Simulation summary

Ga2InAl2N5 (No. 160) was studied in MACE-MPA-0+D3(BJ) (machine-learned potential), where its V/N equals 9.6 Å^3/atom.
SnSi6C7 (No. 160) (biaxially strained by +3% in the (0001) plane) was studied in r²SCAN, where its direction-averaged hole mass m_h (harmonic mean) equals 0.631 m₀, its elastic strain energy equals 31.68 meV atom⁻¹ and its half-trace of the in-plane stress tensor (compression negative) equals 14.45 GPa.
Within r²SCAN, Ga2AlSb3 (Pm) (+2% uniaxial strain along [001]) is found to have a theoretical min. direct gap of 0.575 eV.
Within PET-OMat-S+D3(BJ) (machine-learned potential), InTaCl8 (No. 3) is found to have a V/N of 27.9 Å^3/atom.
Within revTPSS, Ta3As5 (No. 47) is found to have a V/N of 16.7 Å^3/atom.
Within PBE, Y6AlN7 (C2/m) is found to have a V/N of 14.0 Å^3/atom.
Within GW (G0W0@LDA), rock salt LiCl (biaxially strained by +2% in the (001) plane, cell otherwise fixed) is found to have a theoretical min. direct gap of 8.944 eV. In the lab, unstrained LiCl (rock salt, Fm-3m) shows a band gap of 9.4 eV (mostly low-temperature values).
Within rSCAN, In2PAs (No. 115) (pressurized to 2 GPa) is found to have a theoretical E_gap of 0.67 eV.
Within PBEsol, VHf2IrO8 (No. 44) (pressurized to 10 GPa) is found to have a DOS near E_F (about ±0.4 eV) of 0.209 states/eV per atom.
InB7N8 (No. 35) was studied in optB86b-vdW, where its theoretical E_gap equals 2.45 eV.
Au5Pd3Sn8 (No. 164) was studied in PET-OMat-S (machine-learned potential), where its bulk modulus B equals 77 GPa.
Pb2STe (No. 25) (biaxially strained by +1.5% in the (100) plane) was studied in PBEsol, where its V/N equals 31.1 Å^3/atom.